Within DFT (r2SCAN), the (10-10) surface of GaHf2C in P6_3/mmc, No. 194 is found to have a workfunction of 3.8 eV.
Within hybrid DFT (HSE06), LiRbO in Pnma, No. 62 is found to have a calculated lowest direct bandgap of 3.88 eV.
Within r²SCAN+U, MoLi5Br8 in Cmmm, No. 65 (remark: the magnetic order is undecided) is found to have a maximum local magnetic moment of 2.34 Bohr magnetons, a magnetic polarization J of 0.00 T and an energetic preference for ferromagnetism over the lowest-lying alternative ordering of 0.0 meV per magnetic atom.
Within r²SCAN+rVV10, Cu2Sb-type AlMnGe in P4/nmm, No. 129 is found to have a ρ_calc of 5.82 g/cm3, a decomposition energy ΔEd (compound minus competing phases) of 0 meV/atom, a crystal binding energy relative to isolated atoms of 3.97 eV per atom and a density of states at the Fermi level of 0.30 per eV per atom. As measured, it has a density of 5.65 g/cm³ (tetragonal).
Within r²SCAN with independent particles and HSE06's gap, where absorption reaches 1 per μm, ZrCs2O3 in Cmcm, No. 63 (gap: HSE06, wavelength: 589, thickness: 500) is found to have an E(α = 1 μm⁻¹) of 5.55 eV.
Within vdW-DF3-opt2, PtIr3 in R-3m, No. 166 is found to have a ρ_calc of 21.99 g/cm3, a decomposition energy ΔEd (compound minus competing phases) of 37 meV/atom and a density of states at the Fermi level of 1.16 per eV per atom.
Ag11Sr3 in Immm, No. 71 was studied in DFT (PBEsol), where its heat of formation equals -0.2 eV per atom.
Within Boltzmann equation in r²SCAN+U, Ni3ZnMgO8 in R3m, No. 160 (temperature: 300) is found to have a r2SCAN+U direction-averaged lattice thermal conductivity κL at 300 K of 18.21 W/mK, a r2SCAN+U BTE phonon thermal conductivity κph in the direction of poorest heat conduction at 300 K of 16.66 W/mK, a κ_lat anisotropy ratio (max/min) at 300 K from BTE calculations using r2SCAN with a Hubbard U correction of 1.14, a mean relative phonon linewidth at 300 K (BTE, r2SCAN+U) of 0.93 % and a relative contribution of phonon coherences to the lattice thermal conductivity at 300 K (BTE, r2SCAN+U) of 1.27 %.
Within r²SCANh, of the electrons alone, at long wavelengths, Ga2BaSiS6 in P1, No. 1 is found to have a birefringence Δn of 0.055 and a refr. index of 2.217.
Mg2RuSn in P63/mmc was studied in DFT (r2SCAN), where its heat of formation equals -0.2 eV per atom.
Within DFT (r2SCAN), RhTi3C2 in P6_3/mmc, No. 194 is found to have a heat of formation of -0.9 eV per atom.
Ga2GeO5 in Pnnm, No. 58 was studied in Boltzmann equation in r²SCAN, where its wave-like tunneling fraction of the lattice thermal conductivity at 300 K from the Boltzmann transport equation with r2SCAN equals 18.44 %, its anisotropy factor κ_lat(max)/κ_lat(min) at T = 300 K from the BTE with the r2SCAN meta-GGA equals 1.45, its 300 K lattice thermal conductivity (LTC) in the lowest-κ direction from r2SCAN Boltzmann transport calculations equals 2.51 W/mK, its mean fractional phonon linewidth at T = 300 K from r²SCAN Boltzmann transport calculations equals 3.39 % and its orientationally averaged κ_lat at 300 K from r2SCAN equals 3.19 W/mK.
The (110) surface of C16 Zr2Ni in I4/mcm (no spin) was studied in DFT (r2SCAN), where its γ_surf equals 2.0 J/m².
Within strained cells' stresses (r²SCAN), GaCdCuS3 in Cm, No. 8 is found to have a longitudinal elastic stiffness given to AMSET of 111 GPa.
BiDy3O4Cl4 in Amm2, No. 38 was studied in r²SCAN+rVV10, where its mean atomic volume equals 17 Å3/atom.
Within Eliashberg theory (on r²SCAN's linear response, with PBEsol's spin-orbit correction), Hf4BN3 in Pm-3m, No. 221 is found to have a ξ_clean (r²SCAN, incl. spin-orbit coupling correction, if any) of 164 nm, a λ × mean-squared phonon energy from r2SCAN (SOC correction included, if any) of 1032 meV² and a logarithmic average phonon frequency ω_log of 26.2 meV.
Within r²SCAN+rVV10, AlCdSbSe in R3m, No. 160 is found to have a LTC in the direction of easiest heat flow at 300 K from the phonon Boltzmann equation at the r2SCAN level of 9.31 W/mK.
Within DFT (r2SCAN), the (1 1 0) surface of Zr2Ca3O7 in Cmc2_1, No. 36 is found to have a γ_surf of 1.2 J/m².
Within r²SCAN+rVV10, Hg5Se4S in P3m1 is found to have a heat of formation of -0.2 eV per atom.
Nb7B4C4 in Immm was studied in r²SCAN, for the best-conducting or the mean polarisation (remark: above a zero of ε1 at 1.02 eV that is too damped to count), where its lowest plasmon energy for the electric field along the most conductive direction or averaged over directions equals 23.23 eV.
Cu2Ta2O7 in C2/c was studied in r²SCAN+U, where its heat of formation equals -2.2 eV per atom.
Within DFT (r2SCAN), Cu2YLiP2 in P-3m1, No. 164 is found to have a mean atomic volume of 15 Å3/atom.
Pd3Ge2 in Cmcm, No. 63 was studied in r²SCAN+rVV10, where its spectral bandwidth of optical hyperbolicity equals 0.00 eV, its chroma C* equals 4, its lightness L* equals 80, its a* value equals 0.00, its b* equals 4 and its minimum plasma energy over polarizations equals 4.45 eV.
Within DFT (r2SCAN), Ta3InO9 in P2_1/m, No. 11 is found to have a calculated lowest direct bandgap of 3.56 eV.